Within r²SCAN+rVV10, ordered SnSe0.5Te0.5 (P2_1/m) is found to have a theoretical bandgap of 0.64 eV.